First-principles data

- trigonal Hf$_{5}$TlB$_{8}$Bi in P3m1, No. 156: DFT (PBEsol) calculated band gap 0.00 eV
- orthorhombic AlGa$_{2}$InO$_{6}$ in Pbcn, No. 60: r2SCAN meta-GGA magnetic moment per atom 0.00 μB per atom